DFT results

CuCo in Amm2 by AM05 (remark: doubtful: it includes the strain energy of another functional's geometry) → energy of formation 0.16 eV/atom
ordered In0.8Al0.2P in Imm2 by PET-MAD-S 1.6 (machine-learned potential) → energy of formation -0.44 eV/atom
Mo2Ge in P4/nmm by PET-MAD-S 1.6 (machine-learned potential) → energy of formation 0.06 eV/atom
Al2Cu3Ir in Cmmm by optB88-vdW → energy of formation -0.30 eV/atom
Ga2AlP2As in Imm2 by LDA (remark: doubtful: it includes the strain energy of another functional's geometry) → energy of formation -0.42 eV/atom
Sn2CaSe3 in P-3m1 by r2SCAN+SOC → energy of formation -1.00 eV/atom
HfYB4 in P6/mmm, m/n superlattice, m = 2, n = 2 by PET-OMAD-S (machine-learned potential) → energy of formation -0.84 eV/atom
Ru2ZrSi2 in I4/mmm by OFR2 (remark: doubtful: it includes the strain energy of another functional's geometry) → energy of formation -0.76 eV/atom